| formula | symmetry | system | functional | remark | result |
|---|---|---|---|---|---|
| MgCd4Se5 | Cm | (010) surface, 8.6 Å film | HSE12s | - | VBM depth below vacuum 6.48 eV |
| CaLa₄Te₅ | I4/m | neutral carbon in an interstitial position (Cᵢ), supercell size: 30 atoms | HSE06 | - | average DOS within approximately ±0.4 eV of the Fermi level 0.385 states/eV per atom |
| Sr₄RhAg | - | (010) slab, roughly 14 angstroms thick, using the ordered phase's crystallographic axes, outermost strontium atoms replaced by calcium | HSEsol | - | average DOS within approximately ±0.2 eV of the Fermi level 0.549 states/eV per atom |
| BaVS₃ (110) | Cmc2₁ | 17.2 Å thick layer | HSE06 | doubtful | VBM depth below vacuum 4.39 eV |
| Mg5Se2S2Te | Cm | - | mBJ | - | computed VBM–CBM gap 2.66 eV |
| Fe₂HfSi₂ (010) | Pbcm | 13.9 Å thick layer | r2SCAN | doubtful | computed VBM–CBM gap 0.00 eV |
| Mg₅Pt₃ (101) | I4/mcm | 11.7 Å thick layer | PET-OMat-S (machine-learned potential) | - | E_surf 1.01 J/m² |
| Cu₃InO₆ | C2/m | - | PBEsol | - | average DOS within approximately ±0.4 eV of the Fermi level 0.616 states/eV per atom; DOS spin polarization near E_F 0.46 %; highest spin moment of any atom 0.202 μ_B |
| YRh₂NiB | P2/m | substitutional gallium impurity at the boron site (Ga_B), substituted fraction x = 1/6 | PBEsol | - | ΔE_sub 2.16 eV |
| PtAl3 | Pnma | (100) surface, 10.2 Å film | r2SCAN | - | E_surf 1.59 J/m² |
| GeSi3C | R3m | Ga substituting for Si (site 3 of 6), 1 in 18 | HSE06 | - | ΔE_sub 0.82 eV |
| K₂ThF₆ | P6̄2m | substitutional barium impurity at the potassium site (Ba_K), substituted fraction x = 1/12 | PBEsol | - | cell spin magnetic moment 0.918 μ_B; highest spin moment of any atom 0.083 μ_B |